Li₂CN₂ (space group I4/mmm), +1% biaxial strain in the (001) plane / DFT-PBEsol / static εr: 5
Ti₃Te₄ (space group R3̄), -2% biaxial strain in the (0001) plane / hybrid DFT (HSE06) / mean atomic volume: 28 Å³/atom